First-principles data

r²SCAN run on orthorhombic LaO₃ [Cmcm] finished: vib. entropy (50 K) = 7.2 J/(mol K)
r2SCAN with HSE06 band edges run on double perovskite Ba2MgWO6 [Fm-3m], Co on Mg's site (remark: further charges may be stable) finished: E_CBM - E(-/0) = 0.76 eV
r²SCAN run on hexagonal MoRh₂Ba₃O₉ [P6₃/mmc] finished: polaron-renormalized hole effective mass = 5.8 mₑ
r²SCAN run on K3YOs2O9 [P-3m1], 189Os Mössbauer spectrum finished: Os quadrupole coupling constant = -0.94 mm/s, EFG Vzz (Os) = -1.32 ×10²¹ V/m², η of the EFG at Os = 0.00
r2SCAN+rVV10 with HSE06 band edges run on hexagonal CaAgAs(101̄0)/orthorhombic Y₃TaO₇(110) stack (remark: this method missed its lab check) finished: electron barrier from the substrate into the film = -0.93 eV
r²SCAN run on cubic PtFeNb₆ [Pm3̄] finished: mean spins by Hirshfeld partitioning (Fe) = 2.51 μB
r2SCAN with spin–orbit coupling run on tetragonal IrNi₈ [I4/mmm] finished: orbital contribution to the Ir magnetic moment with spins oriented along the c axis = 0.160 μ_B, Ir orbital moment for magnetization along the a axis = 0.168 μ_B
r²SCAN run on tetragonal AlPtSc₂ [P4/mmm] finished: EFG Vzz (Pt) = -12.4 ×10²¹ V/m², η of the EFG at Pt = 0.00
r²SCAN run on tetragonal Pt₂HfCa [P4/mmm] finished: EFG Vzz (Hf) = 9.29 ×10²¹ V/m²
r2SCAN with HSE06 band edges run on rhombohedral LaOF [R-3m], V on La's site, in the growth that favours it most finished: E_f(q = -4, EF = E_VBM) = 22.60 eV
r²SCAN run on orthorhombic ReBa₃N₄ [Pmn2₁] finished: nearest-neighbour Re–N distance = 1.82 Å, nearest-neighbour Ba–N distance = 2.54 Å
r2SCAN+rVV10 run on rhombohedral Cu₂MgBa₂ [R3̄m] finished: ρλ along the worst axis = 31.7 ×10⁻¹⁶ Ω m²
r2SCAN with HSE06 band edges run on cubic NbTmBa₂O₆ [Fm3̄m], Ti_{Nb} center, in the growth environment that most promotes this defect finished: defect formation energy with EF halfway between the VBM and CBM = -0.38 eV
r²SCAN run on RbLiBiF6 [P-31c] finished: total magnetic moment per atom = 0.0 Bohr magnetons per atom
r2SCAN with spin–orbit coupling run on Ni4PdPt4 [I4/mmm] finished: orbital contribution to the Ni magnetic moment with spins oriented along the c axis = 0.031 μ_B, orbital contribution to the Pd magnetic moment with spins oriented along the c axis = 0.000 μ_B, orbital contribution to the Pt magnetic moment with spins oriented along the c axis = 0.118 μ_B, Ni orbital moment for magnetization along the a axis = 0.024 μ_B, Pd orbital moment for magnetization along the a axis = 0.026 μ_B, Pt orbital moment for magnetization along the a axis = 0.110 μ_B
r2SCAN+rVV10 run on rhombohedral K₆OCl₃ [R3̄c] finished: E_f = -1.7 eV/atom
r2SCAN+rVV10 run on orthorhombic Ga₅P₃Te₃ [Pmm2] finished: square root of the a-axis mean-square displacement of Te at 298 K = 0.117 Å, Te rms displacement from equilibrium along b, ⟨u_b²⟩^(1/2), at 298 K = 0.096 Å, u_rms,∥c(Te, 298 K) = 0.098 Å
r2SCAN with spin–orbit coupling run on orthorhombic SnZrTe₄ [Cmc2₁], holes in the valence band (remark: The undoped crystal's own electrons and holes change the coefficient by 10 μV/K or more up to 10¹⁹ per cm³ at 600 K and up to 10²⁰ at 900 K, and the second set's often at heavier doping and lower temperature too. Those values hang on the gap, and on giving electrons and holes the same relaxation time. r2SCAN usually makes a gap too narrow. HSE06 gives these bands a gap of 0.50 eV) finished: thermopower at 300 K for a doping level of 1e+21 cm⁻³ = 27 uV/K
r²SCAN run on orthorhombic Ir₂Ni₂Cr [Immm], 193Ir Mössbauer parameters finished: iridium quadrupole splitting Δ = -1.20 mm/s, EFG Vzz (Ir) = -7.42 ×10²¹ V/m², η of the EFG at Ir = 0.55
r2SCAN with spin–orbit coupling run on tetragonal IrBa₂O₄ [P4/mmm] finished: orbital contribution to the Ir magnetic moment with spins oriented along the c axis = -0.037 μ_B, orbital contribution to the O magnetic moment with spins oriented along the c axis = 0.024 μ_B, Ir orbital moment for magnetization along the a axis = 0.236 μ_B, O orbital moment for magnetization along the a axis = 0.000 μ_B
r2SCAN with spin–orbit coupling run on cubic CrBaRbH₆ [F4̄3m] finished: orbital contribution to the Cr magnetic moment with spins oriented along the c axis = -0.017 μ_B, Cr orbital moment for magnetization along the a axis = -0.017 μ_B
r²SCAN run on Y3MgZn [Cmcm] finished: absolute value of the nuclear quadrupole coupling constant of zinc = 0.430 MHz, highest-frequency Zn NQR line = 0.117 MHz
r2SCAN with HSE06 band edges run on Ag2ZnSnS4 [I-4], Gd on Ag's site, site 2c at 0 0.5 0.25, in the growth that favours it most finished: E_f(q = +2, EF = E_VBM) = 0.04 eV
r²SCAN run on monoclinic IrRhGe₂ [P2₁/m], 193Ir Mössbauer parameters finished: iridium quadrupole splitting Δ = 3.33 mm/s, EFG Vzz (Ir) = 21.2 ×10²¹ V/m², η of the EFG at Ir = 0.34
r2SCAN+rVV10 with HSE06 band edges run on cubic Bi₄Si₃O₁₂(110)/ferroelectric orthorhombic ZrO₂(110) stack (remark: this method missed its lab check) finished: electron barrier from the substrate into the film = 0.63 eV
r2SCAN+rVV10 run on film of tetragonal TaP(001) on trigonal CaMg₂Bi₂(0001) (remark: this method failed a lab check: work of separation) finished: work of separation per unit area = 0.74 J/m^2
r²SCAN run on hexagonal Ir₃SrGe₂ [P6/mmm] finished: absolute value of the nuclear quadrupole coupling constant of iridium = 201 MHz, highest-frequency Ir NQR line = 102 MHz
r²SCAN run on monoclinic Zn₂Sr₂Ba [C2/c] finished: ħω_p = 1.64 eV, Fermi velocity vF (rms) = 2.58 ×10⁵ m/s, resistivity–mean free path product (ρλ) = 50.6 ×10⁻¹⁶ Ω m², minimum plasma frequency = 1.49 eV, Drude plasma energy (maximum over directions) = 1.84 eV, product of bulk resistivity and mean free path (ρ0λ) along the optimal axis = 41.3 ×10⁻¹⁶ Ω m²
r²SCAN run on ZrPtAu [I4mm] finished: EFG Vzz (Pt) = -15.9 ×10²¹ V/m², η of the EFG at Pt = 0.00
r²SCAN run on CaZrPt2Ga2 [P-3m1] finished: EFG Vzz (Pt) = 34.9 ×10²¹ V/m², η of the EFG at Pt = 0.00
r²SCAN run on monoclinic IrRh₂S₆ [C2/m], 193Ir Mössbauer parameters finished: iridium quadrupole splitting Δ = -2.34 mm/s, EFG Vzz (Ir) = -13.6 ×10²¹ V/m², η of the EFG at Ir = 0.84
GW (G₀W₀@r2SCAN) run on orthorhombic SnPtS [Pca2₁] finished: theoretical VBM–CBM gap = 0.9 eV